First-principles data

Compound & Symmetry & Case & Theory & Remark & Result \\
\hline
amorphous In-Ga-Zn-O (In:Ga:Zn = 1:3:6) & - & Zn atom (with a share of the trapped electrons; neighbours O at 1.94, 1.94 and 2.37 Å; nearest metal Ga at 2.36 Å; 1.82 Å from the defect) at an O vacancy holding one H (charge -1; as H on metal; the missing O was bonded to 2 Ga and 2 Zn; nearest metals Ga at 1.3 Å, Zn at 1.8 Å, Zn at 2.0 Å, Zn at 3.1 Å and Ga at 3.6 Å) & LAK ΔSCF on r2SCAN geometries & not checked against measurements; a learned potential made the glass; metals trap two of the electrons, and in HSE06 such forms are almost never as stable as charge +1; includes a lasting rearrangement of the glass; without the cell's charged background, about 0.2 eV higher per unit of positive charge & Zn 2p core-level shift (CLS) from the mean Zn binding energy in the pristine film 0.32 eV \\
cubic gallium antimonide & - & Mo incorporated on the Ga sublattice (Mo$_{Ga}$) & DD-RSH-CAM & - & nearest-neighbour Mo–Sb distance, charge state +1 2.65 angstrom; off-center displacement of Mo (charge state +1) 0.17 angstrom; nearest-neighbour Mo–Sb distance, charge state 0 2.66 angstrom; off-center displacement of Mo (charge state 0) 0.06 angstrom; nearest-neighbour Mo–Sb distance, charge state -1 2.67 angstrom; off-center displacement of Mo (charge state -1) 0.03 angstrom \\
amorphous In-Ga-Zn-O (In:Ga:Zn = 1:1:2) & - & O atom (neighbours Zn at 1.98 Å (which has 4 O), Zn at 2.00 Å (4 O), In at 2.17 Å (6 O), In at 2.22 Å (6 O); 4.87 Å from the defect) at interstitial H (charge 0; as H on metal; nearest metals Zn at 1.7 Å, Zn at 2.0 Å, Ga at 2.6 Å, Ga at 3.3 Å and In at 3.3 Å) & LAK on r2SCAN geometries & a learned potential made the glass; the structure isn't a minimum in HSE06; this form is never the stable one in HSE06 & s contribution to the local spin moment in the PAW sphere 0.002 electrons; p-projected spin density integrated over the atomic PAW sphere 0.057 electrons \\
β-Si3N4(0001) with 6.0 NH2 and 6.0 NH per nm² & - & O atom (in C13H17HfO; bonded to C and Hf; accepting an H bond from N) of the adsorbed product of the step N-H* + Hf(MeCp)2Me(OMe) → N-Hf(MeCp)2(OMe)* + CH4, coverage 0.67 per nm² & HSE06 ΔSCF on r2SCAN+rVV10 geometries & not checked against measurements; the product may have lower forms & core-level O 1s binding-energy shift (relative to O bonded to C and Hf in gaseous Hf(MeCp)2Me(OMe)) -0.83 eV \\
cubic copper (Cu) & Fm-3m, #225 & Ir substituting for Cu at the (111) coherent twin boundary & DFT-r2SCAN & this method missed its lab check & change in fault energy per 1% of sites, estimated for a dilute random solid solution 0.4 mJ/m² \\
amorphous Ga-Zn-O with Ga:Zn = 2:1 & - & Ga atom (bonded to 4 O; 3.30 Å from the defect) at an O vacancy holding two H (charge +2; as one H on metal and a hydroxyl; the missing O was bonded to 3 Ga; nearest metals Ga at 1.6 Å, Ga at 2.0 Å, Ga at 2.3 Å, Zn at 3.1 Å and Ga at 3.2 Å) & DFT-r2SCAN & such values missed their lab check; a learned potential made the glass & ⁷¹Ga NMR quadrupolar coupling parameter C_Q -17.3 MHz; quadrupolar asymmetry parameter η$_{Q}$ 0.80 \\
the reaction CH3CH2CH2CH* → CH3CH2CH2C* + H* on Al/Ir-terminated IrAl(110) & - & - & optB88-vdW//rev-vdW-DF2 & not checked against measurements & reaction energy with each species adsorbed separately -0.42 eV \\
the gas-phase dissociative ionization e⁻ + SnH3I → SnH3⁺ + I + 2 e⁻ & - & - & PBE0-D3(BJ)//ωB97X-D3(BJ) & not checked against measurements & thermochemical onset at 0 K 10.41 eV \\
silicon-I & - & Cu substitutional (Cu$_{Si}$), charge +1, spin 1, about C3v symmetry, nucleus: Si with 4 Si at 2.35 to 2.38 Å, 5.87 Å from the atom with the most spin, mean of 3 alike & r2SCAN on HSE06 geometries & the ground state is unsure; the isotropic part lacks core polarization & ²⁹Si isotropic hyperfine coupling constant -5.97 MHz; anisotropic ²⁹Si hyperfine constant b (A∥ = a + 2b) -1.70 MHz \\
Ga substituting for one Zr atom at a depth of 4.3 Å in Si-terminated ZrSi$_{2}$(021) & - & axes c < a < b & RPBE on rescaled rev-vdW-DF2 geometries & the same calculation in rev-vdW-DF2 missed its lab check on pure metals & ΔE for host + GaH$_{3}$(g) → host with Ga in place of one Zr + 3/2 H$_{2}$(g) + Zr(s) 3.31 eV \\
reaction MoOCl$_{3}$(g) + Si$_{2}$H$_{6}$(g) → MoO(SiH$_{3}$)Cl$_{2}$(g) + SiH$_{3}$Cl(g) & - & - & PW6B95-D3(BJ)//ωB97X-D3(BJ) & not checked against measurements & ΔH$_{rxn}$ at 298 K -26.5 kJ mol⁻¹ \\
hexagonal boron nitride & - & H interstitial neighboring the N vacancy (H$_{i}$–V$_{N}$), at the measured lattice, charge +1, spin 1/2, about Cs symmetry, nucleus: B with 3 N at 1.44 to 1.49 Å, 2.43 Å from the atom with the most spin, mean of 2 alike & PBEsol on HSE06 geometries & this charge is never the stable one & ¹¹B Fermi contact term A$_{iso}$ 6.10 MHz; ¹¹B anisotropic hyperfine constant b (A∥ = a + 2b) 0.89 MHz; nuclear quadrupole coupling constant of ¹¹B 3.29 MHz; net spin within the atom's Voronoi cell 0.006 electrons \\